DFT results

Crystal	Symmetry	Case	Theory	Result
Nb2Tl5S4Br9	Immm	Zr_Nb center	the study of a defect (r2SCAN+rVV10, against HSE06's band edges)	defect formation energy (DFE) with E_F at the center of the band gap, under defect-favoring growth conditions 0.60 eV
Sc5As3	Pnma	-	r2SCAN+rVV10	total magnetic moment per atom 0.0 Bohr magnetons per atom